* monoclinic Ge₇Se₆Te (C2/m, #12), external pressure of 3 GPa: GAM calculated direct band gap 0.328 eV
* BaAl2Ga2O7 (P63/m), at 4.5 GPa: HSEsol calculated direct band gap 6.088 eV, GH 85.56 GPa, Hill-averaged Young's modulus 222.6 GPa, stiffness matrix element C11 298.0 GPa, stiffness matrix element C12 149.6 GPa, stiffness matrix element C13 106.7 GPa
* rhombohedral InAl₄N₂P₃ (R3m, #160): HSE06 calculated direct band gap 0.642 eV
* trigonal W₃S₂Se₂Te₂ (P3m1, #156), external pressure of 1.5 GPa: HSE06+D3 calculated direct band gap 2.026 eV, hole conductivity effective mass (directional harmonic mean) 0.872 m₀